Calculated properties

tetragonal GaTaO<sub>4</sub> [I4<sub>1</sub>/a, tetragonal] was studied in r²SCAN, where its shear modulus equals 90 GPa and its Young's modulus equals 242 GPa.